First-principles data

DFT (PBE) predicts that HfZr₂N₃ [I4/mmm] has a ρλ along the c-axis of 11.32 10⁻¹⁶ Ω m².
MACE-MPA-0 (machine-learned potential) gives Mg3Hf2O7 [Cmc21] (+4.5% biaxial strain in the (001) plane) a mean atomic volume of 12.2 A^3/atom.